According to r2SCAN-D4/SMD//B3LYP-D4, HF<sub>2</sub>⁻-mediated Si–N bond scission in the SiCN model cluster Si(OH)<sub>3</sub>-NHSi(CH<sub>3</sub>)<sub>3</sub> in water (3 additional explicit H₂O, etchant at 1 mol L⁻¹, associative reaction path) (remark: this method missed its lab check; the change with temperature is unreliable; ωB97M-V's Si-N barriers are far below those from measured etch rates) has a log10 of the pseudo-first-order Eyring rate constant per bond in s⁻¹ at 80 °C and 1 mol/L etchant of 5.5.

At the r2SCAN-D4/SMD//B3LYP-D4 level, the oxidation of the Ge-Si bond in the SiGe cluster model Ge(OH)<sub>3</sub>-SiH<sub>3</sub> by aqueous peracetic acid (stepwise oxidative pathway, 1 M etchant, 3 added explicit waters) (remark: this method missed its lab check; the change with temperature is unreliable; ωB97M-V's barriers for Ge and SiGe are far above those from measured etch rates) shows a log10 of the pseudo-first-order Eyring rate constant per bond in s⁻¹ at 80 °C and 1 mol/L etchant of 2.0.